Q: What does rVV10 give for Zr2Sn3S4Se6 [P3m1]?
A: The formation energy from the elements is -0.8 eV per atom.